Calculated properties

rev-vdW-DF2 gives the reaction Ru(C6H6)* + O* → Ru(cyclo[CCHCHCHCHCH])* + OH* on Ru(10-11) (remark: this method missed its lab check) an E_act vs. separately adsorbed reactants of 1.62 eV.
optB88-vdW//rev-vdW-DF2 predicts that the reaction TaNCl* + H* → TaN* + HCl* on N-terminated ε-TaN(10-11) (remark: the same calculation in rev-vdW-DF2 missed its lab check; only an estimate, as no saddle converged; a reactant or product has no intact minimum) has an E_act vs. separately adsorbed reactants of 3.55 eV.
rev-vdW-DF2 predicts that the reaction CH2CCHCH* + O* → CH2CCHC* + OH* on Ir(111) (remark: this method missed its lab check) has an E_act vs. separately adsorbed reactants of 1.35 eV.
optB88-vdW//rev-vdW-DF2 predicts that the reaction SiF* + H* → HF* + Si* on Si-terminated MnP-type RhSi(011) (axes b < a < c) (remark: the same calculation in rev-vdW-DF2 missed its lab check) has an E_act vs. separately adsorbed reactants of 1.92 eV.
rev-vdW-DF2 predicts that H2O* + O* → 2 OH* on the Al-terminated Al3Ta(110) surface (remark: this method missed its lab check) has an E_act vs. separately adsorbed reactants of 0.19 eV.
optB88-vdW//rev-vdW-DF2 gives the Langmuir–Hinshelwood step RhCl(CO)2* + O* → RhCl(CO)* + CO2* on the (111) surface of Rh precovered with 9.9 O per nm² (1.01 nm² cell) (remark: the same calculation in rev-vdW-DF2 missed its lab check on clean surfaces' barriers; the layer rearranges into a higher form than its reference, and a lower one may exist; the search may have missed a lower arrangement of the layer; the barrier may be too low, as DFT didn't follow the whole path; DFT didn't follow the whole path) an E_act vs. separately adsorbed reactants of 1.13 eV.
RPBE//rev-vdW-DF2 predicts that the elementary step TaF5* + SiCl3* → TaF4* + SiCl3F* on Si-terminated TaSi2(10-12) (remark: further bonds break past the saddle) has an E_act vs. separately adsorbed reactants of 1.20 eV.
RPBE//rev-vdW-DF2 gives the reaction AlCl* + H* → Al* + HCl* on Al-terminated γ-TiAl(110) an E_act vs. separately adsorbed reactants of 2.63 eV.
optB88-vdW//rev-vdW-DF2 gives the reaction CH2C* + O* → CHC* + OH* on the Pt(111) surface (remark: the same calculation in rev-vdW-DF2 missed its lab check) an E_act vs. separately adsorbed reactants of 1.50 eV.
RPBE//rev-vdW-DF2 gives the reaction MoOCl4* + Si* → MoOCl3* + SiCl* on Si-terminated tetragonal MoSi2(112) precovered with 16.9 Si per nm² (1.24 nm² cell) (remark: the surface itself rearranges; the layer rearranges into a lower form than its reference; the layer has a lower arrangement that the search missed; the barrier may be too high, as the path starts above the reactants' lowest state; the barrier may be too low, as DFT didn't follow the whole path; DFT didn't follow the whole path) an E_act vs. separately adsorbed reactants of 1.16 eV.
rev-vdW-DF2 gives the reaction WOCl4* + Al* → WOCl3* + AlCl* on W(110) (remark: this method missed its lab check; the barrier may be too low, as DFT didn't follow the whole path) an E_act vs. separately adsorbed reactants of 0.17 eV.
optB88-vdW//rev-vdW-DF2 predicts that cyclo[C(CHCH)CCCHCHCH]* + O* → cyclo[C(CHC)CCCHCHCH]* + OH* on Mo(321) (remark: the same calculation in rev-vdW-DF2 missed its lab check) has an E_act vs. separately adsorbed reactants of 1.12 eV.
optB88-vdW//rev-vdW-DF2 gives the reaction CH3N(C)CH2C* + O* → CH3N(C)CHC* + OH* on the Ni(111) surface (remark: the same calculation in rev-vdW-DF2 missed its lab check) an E_act vs. separately adsorbed reactants of 1.12 eV.
RPBE//rev-vdW-DF2 predicts that the Langmuir–Hinshelwood reaction between Si2H6* and I* giving SiH3SiH2* and HI* on Si-terminated HfSi(210) (axis convention b < c < a) has an E_act vs. separately adsorbed reactants of 1.47 eV.
r2SCAN+rVV10//rev-vdW-DF2 predicts that the reaction AlH(CH3)2* + IrF6* → AlH(CH3)2F* + IrF5* on Al/Ir-terminated IrAl(110) (remark: the same calculation in rev-vdW-DF2 missed its lab check; a bond is so stretched that an adsorbate may be little more than its pieces; the surface itself rearranges; the barrier may be far too high, as the path may not begin at the reactant's lowest pose; the saddle is mainly another motion than the bond's breaking; further bonds break past the saddle) has an E_act vs. separately adsorbed reactants of 0.75 eV.
RPBE//rev-vdW-DF2 predicts that SiCl(ads) + H(ads) → HCl(ads) + Si(ads) on Si-terminated CoSi2(111) has an E_act vs. separately adsorbed reactants of 1.95 eV.